compound	symmetry	method	average nearest-neighbor distance around Br (CN = 3) [Å]
NaLiMnI3Br	P1	r2SCAN	2.630